DFT results

Calculations on interstitial H near the interface of Si3N4 on Si(111) (4.1 Å into the Si from interface 2, bonded to 2 Si at charge +1, bonded to 1 Si at charge -1) with r²SCAN (remark: one site in one model; one charge is only metastable; its depth differs with its charge; the same calculation in HSE06 missed its lab check) yield a defect level (0/-1) above EV of silicon of 0.80 eV. With r²SCAN, we obtain for an Si vacancy containing added H near the interface of Si2N2O with the (001) face of Si (3.5 Å from interface 1 on the Si side) (remark: one site in one model; a broken-symmetry spin state; the same calculation in HSE06 missed its lab check) a defect level (0/-1) above EV of silicon of 0.57 eV. With HISS, we obtain for interstitial O near the interface of HfO2/SiO2 on Si(110) (4.0 Å into the amorphous HfO2 from interface 3, the second interface of SiO2 with HfO2, bonded to 2 Hf + 1 O at charge 0, bonded to 3 Hf at charge -2) (remark: one site in one model; one charge is only metastable; the defect moves or rebonds away from this site; its depth differs with its charge; the same calculation in HSE06 missed its lab check) a defect level (0/-2) above EV of silicon of -1.34 eV. Calculations on interstitial N near the interface of Si4O5N2 on Si(001) (1.5 Å into the Si from interface 2, bonded to 3 Si at charge +1, bonded to 2 Si at charge -1) with TASK (remark: one site in one model; includes a wider rearrangement of the stack; its rebonding leaves an atom further out short of a bond; the defect moves or rebonds away from this site; the same calculation in HSE06 missed its lab check) yield a defect level (+1/0) above EV of silicon of 0.28 eV. Calculations on a Si vacancy near the interface of SiO2 on Si(111) (3.8 Å into the Si from interface 2, at a site bonded to 4 Si) with TASK (remark: one site in one model; a nearby site is lower; a lower state of another sort isn't counted; includes a wider rearrangement of the stack; the defect moves or rebonds away from this site; the same calculation in HSE06 missed its lab check) yield a defect level (0/-1) above EV of silicon of 0.68 eV. Calculations on O_i close to the Si(001)–HfO2 boundary (0.7 Å into the Si from interface 1, the upper (001) face of Si against HfO2, bonded to 2 Si at charge 0, bonded to 1 Hf + 2 Si at charge -2) with r²SCAN (remark: one site in one model; a metastable level in HSE06; not converged with the cell's size; the same calculation in HSE06 missed its lab check) yield a defect level (-1/-2) above EV of silicon of 0.32 eV. With r²SCAN, we obtain for the Cl-decorated O vacancy close to the interface of Al2O3 on Si(001) (interface 1 (upper Si(001) against Al2O3) + 0.2 Å into a-Al2O3) (remark: one site in one model; a metastable level in HSE06; the same calculation in HSE06 missed its lab check) a defect level (0/-1) above EV of silicon of 0.57 eV. With TASK, we obtain for interstitial O near the interface of Hf0.5Zr0.5O2/SiO2 on Si(001) (0.1 Å into the Si from interface 4, the lower (001) face of Si against SiO2, bonded to 2 Si at charge 0, bonded to 2 Si at charge -2) (remark: one site in one model; one charge is only metastable; the defect moves or rebonds away from this site; not converged with the cell's size; its depth differs with its charge; the same calculation in HSE06 missed its lab check) a defect level (0/-2) above EV of silicon of 2.02 eV and a defect level (-1/-2) above EV of silicon of 2.04 eV.